First-principles data

Within DFT (r2SCAN), Sr2ReO5 (space group C2/m, No. 12) (remark: the crystal is unstable) is found to have an energy given off on taking up CO2 of 1.93 eV per molecule.

Ba2ScPaO6 (space group Fm-3m, No. 225) was studied in DFT (r2SCAN), where its energy given off on taking up CO2 equals 1.87 eV per molecule and its mass that the first step takes up as CO2 equals 6.8 %.

Within DFT (r2SCAN), TlBa2TaO6 (space group Fm-3m, No. 225) (species: CO2) is found to have an energy given off on taking up CO2 of 1.83 eV per molecule and a mass that the first step takes up as CO2 of 4.4 %.

Within DFT (r2SCAN), NaSr3BiO6 (space group R-3c, No. 167) is found to have an energy given off on taking up CO2 of 2.13 eV per molecule and a mass that the first step takes up as CO2 of 14.9 %.